First-principles data

1. gaseous Mo(PF3)2, name: bis(trifluorophosphine)molybdenum: r2SCAN-D4//ωB97X-D3(BJ) (remark: not checked against measurements; a ground state's spin is unsure) vertical IP 7.63 eV, IE_ad 6.89 eV, EA (vertical) 1.40 eV, AEA 1.87 eV
2. gaseous InMe2(OCH2CF3), name: dimethyl(2,2,2-trifluoroethoxo)indium: PBE0-D3(BJ)//ωB97X-D3(BJ) (remark: not checked against measurements) vertical IP 9.20 eV, IE_ad 8.52 eV, AEA 0.79 eV, vertical detachment energy of the anion 1.78 eV
3. gaseous MeSH, name: methanethiol: B2GP-PLYP-D3(BJ)//ωB97X-D3(BJ) vertical IP 9.35 eV, IE_ad 9.28 eV
4. gaseous AsCl2(NCO), name: dichloro(isocyanato)arsine: ωB97M-V//ωB97X-D3(BJ) (remark: not checked against measurements) vertical IP 11.02 eV, IE_ad 10.24 eV, EA (vertical) 0.03 eV, AEA 1.86 eV, vertical detachment energy of the anion 3.85 eV